DFT results

| Formula | Case | Method | Remark | Result |
|---|---|---|---|---|
| InGaZnO₄ (amorphous, low density, 5.24 g/cm³) | metal with the most spin at an O vacancy holding one H (charge 0; with one electron trapped on metals) | r2SCAN | not checked against measurements; a learned potential made the glass; this method's Ga and In couplings were 30 to 70% too small in two measured radicals; the isotropic part lacks core polarization; such forms are almost never the stable ones; most sites may ionize in a larger cell; some sites aren't minima in HSE06 | isotropic ⁶⁹Ga hyperfine coupling (mean over 5 sites where that is Ga) 1835 MHz; isotropic ⁶⁹Ga hyperfine coupling (lowest of 5 sites where that is Ga) 832 MHz; isotropic ⁶⁹Ga hyperfine coupling (highest of 5 sites where that is Ga) 3969 MHz; scatter (1σ) of the isotropic ⁶⁹Ga hyperfine coupling (over 5 sites where that is Ga) 1256 MHz |
| amorphous Ga₂O₃ (a-Ga₂O₃) | metal with the most spin at interstitial H (charge 0; with one electron trapped on metals) | LAK on r2SCAN geometries | not checked against measurements; a learned potential made the glass; the isotropic part lacks core polarization; such forms are almost never the stable ones; some sites may ionize in a larger cell | isotropic ⁶⁹Ga hyperfine coupling (mean over 4 sites where that is Ga) 2837 MHz; isotropic ⁶⁹Ga hyperfine coupling (lowest of 4 sites where that is Ga) 2463 MHz; isotropic ⁶⁹Ga hyperfine coupling (highest of 4 sites where that is Ga) 3368 MHz; scatter (1σ) of the isotropic ⁶⁹Ga hyperfine coupling (over 4 sites where that is Ga) 399 MHz |
| amorphous Ga-Zn oxide (Ga:Zn = 5:1) | Ga atom (neighbours O at 1.80, 1.85 and 1.87 Å; nearest metal Ga at 2.74 Å; 1.58 Å from the defect) at an O vacancy (charge +1; the missing O was bonded to 3 Ga and 1 Zn; nearest metals Ga at 1.6 Å, Ga at 1.9 Å, Zn at 2.6 Å, Ga at 2.8 Å and Ga at 3.6 Å) | HSE06 on r2SCAN geometries | not checked against measurements; a learned potential made the glass; this method's Ga and In couplings were 30 to 70% too small in two measured radicals; the isotropic part lacks core polarization; this form is never the stable one in HSE06 | A_iso(⁶⁹Ga) 664 MHz; ⁶⁹Ga principal HFCC (smallest in magnitude) 605 MHz; principal ⁶⁹Ga HFCC (middle in magnitude) 613 MHz; ⁶⁹Ga HFC tensor principal value of greatest magnitude 774 MHz |